Calculated properties

Crystal & System & Theory & Remark & Ionisation energy of occupied level 20, counted from the highest, degenerate levels grouped [eV] \\
\hline
gaseous ZnEt2(OH2) & name: aquadiethylzinc & G0W0@ωB97X-D3(BJ)//ωB97X-D3(BJ) & not checked against measurements & 33.1 \\